{"formula": "Ga2Al2In3Sb2As5", "sg": "#8", "xc": "PET-OMat-S (machine-learned potential)", "bulk modulus [GPa]": 50}
{"formula": "Sr4SiGe3", "sg": "#8", "xc": "r²SCAN", "bulk modulus [GPa]": 43}
{"formula": "Mg4Se2I3Br", "sg": "#8", "xc": "rVV10", "bulk modulus [GPa]": 27}
{"formula": "Ga5P2BiSb2", "sg": "R3m", "xc": "SevenNet-0 (machine-learned potential)", "bulk modulus [GPa]": 44}